Ti₃MnB₄ (space group Pmmm)
functional: r²SCAN
ρ: 5.16 g/cm3
ΔE vs. competing phases: 17 meV atom⁻¹
cohesion energy: 6.12 eV/atom
electronic density of states at the Fermi level N(EF): 0.25 per eV per atom